Calculated properties

[r2SCAN on r2SCAN+rVV10 geometries] freestanding (001)-oriented ZrO2 thin film 6 cation layers thick, cut from the ferroelectric orthorhombic Pca2_1 phase, polar c axis, 1×2 cell, 2 OH⁻ on the P+ face and 2 H⁺ on the P− face, 2 Lu_Zr + 1 V_O per 53 Å² cell, Lu in the outermost cation layer of the P+ face (remark: the same calculation in r2SCAN+rVV10 missed its lab check; the doped film is only metastable with the dopants in the middle; includes a rearrangement of a face with the dopants in the middle): E_seg of Lu from mid-film, negative = favorable = 0.037 eV per Lu
[one-shot HSE06 on r2SCAN+rVV10 orbitals and geometries] unsupported (101) nanosheet comprising 6 cationic layers of t-Hf0.5Zr0.5O2 (P42/nmc), orientation referred to a 3.6 × 3.6 × 5.2 Å cell, alternate Hf and Zr planes, clean slab, 2 Lu replacing Hf and 1 O vacancy per 45 Å² lateral cell, dopants in the second cation plane (remark: the same calculation in r2SCAN+rVV10 missed its lab check; the doped film is only metastable with the dopants in the middle; includes a rearrangement of a face with the dopants in the middle): E_seg of Lu from mid-film, negative = favorable = -0.520 eV per Lu